- Y<sub>3</sub>Pd<sub>3</sub>CdPb<sub>2</sub> (#38): OFR2 mean density of states in a window of roughly ±0.2 eV centred on E<sub>F</sub> 0.588 states/eV per atom
- In<sub>5</sub>BP<sub>6</sub> (#12): AM05 mean density of states in a window of roughly ±0.4 eV centred on E<sub>F</sub> 0.350 states/eV per atom
- SrAg<sub>6</sub>Sn<sub>2</sub> (#123): GGA-PBEsol ΔE<sub>f</sub> -0.18 eV atom⁻¹
- NaAg<sub>2</sub>AlBr<sub>6</sub> (#225): r2SCANh calculated minimum direct band gap 2.074 eV
- ordered Si<sub>0.75</sub>Ge<sub>0.25</sub>S<sub>2</sub> (#121): r2SCAN+rVV10 (remark: doubtful: it includes the strain energy of another functional's geometry) ΔE<sub>f</sub> -0.69 eV atom⁻¹
- SrTe<sub>3</sub> (#113): MACE-MPA-0 (machine-learned potential) ΔE<sub>f</sub> -0.81 eV atom⁻¹
- C<sub>5</sub>N<sub>4</sub> (#161), +1% biaxial strain in the (11-20) plane: HSE06+D3 calculated minimum direct band gap 7.700 eV, median energy of optical excitations 10.38 eV, energy difference ΔE with respect to the unstrained lattice -0.138 meV/atom, average of the two in-plane principal stresses (tension taken as positive) 0.234 GPa
- Pd<sub>2</sub>TeSeO<sub>6</sub> (#8), +2% uniaxial strain along [010], other dimensions held: PBE0 calculated minimum direct band gap 3.463 eV
- SrPb<sub>2</sub>SnTe<sub>3</sub>S (#6), +1% uniaxial strain along [100]: r2SCAN meta-GGA volume per atom 33.9 Å^3/atom
- Ti<sub>5</sub>In<sub>11</sub> (#99): PET-OMAD-S (machine-learned potential) G<sub>Hill</sub> 37.91 GPa, VRH Young's modulus 99.24 GPa, elastic stiffness constant C<sub>11</sub> 128.7 GPa, elastic stiffness constant C<sub>12</sub> 67.79 GPa, elastic stiffness constant C<sub>13</sub> 65.59 GPa, elastic stiffness constant C<sub>33</sub> 123.5 GPa
- Cs<sub>2</sub>PtIClBr<sub>2</sub> (#6): HSE06 hybrid DFT volume per atom 44.1 Å^3/atom
- NbTi<sub>2</sub>SSe<sub>5</sub> (#156): HSEsol mean density of states in a window of roughly ±0.2 eV centred on E<sub>F</sub> 0.285 states/eV per atom